Simulation summary

amorphous mixed oxide of indium, gallium and zinc in the atomic proportions 1:2:1, O atom (neighbours Ga at 1.85 Å (which has 4 O), Ga at 1.86 Å (5 O), In at 2.23 Å (6 O)), sample 1, generated by quenching, no defect introduced, smeared by 1 eV, energy axis anchored to the peak position measured for ZnO; LAK with a full core hole on r²SCAN geometries (remark: not checked against measurements; a learned potential made the glass); O K-edge XANES peak height (absolute cross section, peak 1 of 2): 0.92 Mb; O K-edge XAS peak cross-section (peak 2 of 2): 1.00 Mb